Computed values

Crystal  Space group  System  Theory  Computed energy gap [eV]  measured
FeNi5  P4/mmm  (110)-oriented surface, 3.5 Å thick layer  HSE06  0.00  -
platinum monoboride (PtB)  P-3m1  (11-20)-oriented surface, 9.2 Å thick layer  MGGAC  0.00  -
In5P4Sb  Cm  (010) surface, 8.5 Å film  MS-B86bl  1.41  -
Hf2ZrSSe5  Cm  -  MS-B86bl  0.63  -
Pd8Al  -  slab model of the (001) surface, ca. 8 Å thick  r²SCAN  0.00  -
CdSn5Te5S  Cm  -  HSE06  0.52  -
CdHg2SSe2  Cmc21  (100)-oriented surface, 19.2 Å thick layer  HISS  1.51  -
Ti2Mo2Se7Te  Pm  -  rev-vdW-DF2  0.00  -
K2CdSiTe4  I-42m  (100)-oriented surface, 4.2 Å thick layer  PBEsol  1.90  -
Sc2N  P63mc  (11-20)-oriented surface, 6.4 Å thick layer  HISS  0.00  -
Hf3Ti2S10  C2/m  -  HSE06+D3(BJ)  1.23  -
rutile ruthenium oxide  -  (110)-oriented surface, 9.5 Å thick layer  HSE06  0.00  bulk RuO2 (rutile, P42/mnm): band gap = 0 eV (metallic, no gap)
Ti2VSi3  Amm2  (010)-oriented surface, 3.7 Å thick layer  HSE06  0.00  -
Ba6Pd2Zn  P-31m  (11-20)-oriented surface, 11.8 Å thick layer  HISS  0.00  -
FrTlCl3  -  (110) film, about 8 Å thick  HSE06  2.80  -
Zr3RhGa5  P-62m  -  HSE06  0.00  -
KLuO2  R-3m  (11-20) surface, 8.4 Å film  r2SCAN+D3(BJ)-ATM  2.48  -
Sc2GeSe  R-3m  -  HSE06  0.00  -
YScInN3  P4/nmm  (001)-oriented surface, 13.9 Å thick layer  HSE06  1.48  -
Pt4Bi3SbAs4  R3  -  sX-LDA  0.00  -
Ir3Co4  I4/mmm  -  r²SCAN  0.00  -
Rb5Cl4I  C2/m  (100)-oriented surface, 20.5 Å thick layer  HSE12s  4.00  -
RuSn4  Ccce  (110)-oriented surface, 8.2 Å thick layer  HSE06  0.00  -
tetragonal TlS  I4/mcm  (101) surface, 10.2 Å film  HSE06@PBE  1.95  bulk TlS (I4/mcm): band gap = 0.9 eV